Simulation summary

crystal & case & theory & remark & IIR per cell (E ⊥ surface) [km/mol] \\
\hline
(101)-oriented alpha-cristobalite SiO2 with 4.9 Q3 Si-OH surface sites per nm² & band of the O-H stretch of hydrogen-bonded OH bonded to Si (the higher in wavenumber of 2 such; one mode per cell) at the reacting site after the step O-SiMe3* + ZrCp(NMe2)3 → O-Zr(C5H5)(NMe2)2* + SiMe3(NMe2) (earlier: SiMe3(NMe2) binds at O-H and loses NMe2 as HNMe2), 1.6 nm² cell & rev-vdW-DF2 & not checked against measurements; the product may have lower forms & 17 \\